Calculated properties

GGA-PBEsol run on Ti4C3O in #166 finished: formation enthalpy = -1.41 eV/atom
r2SCAN+rVV10+SOC run on Ge6H18F2N2Pd in #12 finished: formation enthalpy = -0.16 eV/atom
r²SCAN run on V2Cu3Pd3 in #69 finished: formation enthalpy = -0.07 eV/atom
rev-vdW-DF2 run on Cu2CrBr6 in R3 finished: formation enthalpy = -0.68 eV/atom
LDA run on Sc3CoPb3Ge2 in #189 (remark: doubtful: it includes the strain energy of another functional's geometry) finished: formation enthalpy = -0.29 eV/atom
GGA-PBEsol run on V2CuSi in #40 finished: formation enthalpy = -0.17 eV/atom
MACE-MPA-0 (machine-learned potential) run on CaPbGe2O6 in #225 finished: formation enthalpy = -1.87 eV/atom
MACE-MPA-0 (machine-learned potential) run on Co2IrAl4 in #166 finished: formation enthalpy = -0.61 eV/atom
RPA@r2SCAN run on Mg6TiO8 in #225 finished: formation enthalpy = -3.07 eV/atom
HSE run on Mg2PbSnS4 in #10 finished: formation enthalpy = -0.93 eV/atom
BEEF-vdW run on WMn2InB4 in #47 (remark: doubtful) finished: formation enthalpy = -0.20 eV/atom
r²SCAN run on Ir2Cu2Al3 in #107 finished: formation enthalpy = -0.58 eV/atom
GGA-PBEsol run on K2CdGeSe3S in #35 finished: formation enthalpy = -0.80 eV/atom
LDA run on KReF6 in Fm-3m (remark: doubtful: it includes the strain energy of another functional's geometry) finished: formation enthalpy = -2.54 eV/atom
GGA-PBEsol run on La4PtCu2Pd in Pmm2 finished: formation enthalpy = -0.53 eV/atom
r²SCAN run on Sc2Pd6B in #225 finished: formation enthalpy = -0.82 eV/atom
HSE run on HfTi4Se5Te5 in P3m1 (remark: doubtful: it includes the strain energy of another functional's geometry) finished: formation enthalpy = -1.07 eV/atom
SevenNet-l3i5 (machine-learned potential) run on ScNi4Co in F-43m finished: formation enthalpy = -0.26 eV/atom
SCAN run on La2YIn3Se6 in #12 (remark: doubtful: it includes the strain energy of another functional's geometry) finished: formation enthalpy = -1.50 eV/atom
GGA-PBEsol run on InAl5As3Bi3 in #156 finished: formation enthalpy = -0.07 eV/atom
GGA-PBEsol run on Ca3Ga3Si2SbO14 in #150 finished: formation enthalpy = -2.56 eV/atom
mBEEF run on HfWTi3C5 in R3m (remark: doubtful: it includes the strain energy of another functional's geometry) finished: formation enthalpy = -0.75 eV/atom
vdW-DF2 run on ScIr2Co in #123 finished: formation enthalpy = -0.55 eV/atom
LDA run on ScAgHfTe4 in #74 (remark: doubtful: it includes the strain energy of another functional's geometry) finished: formation enthalpy = -0.73 eV/atom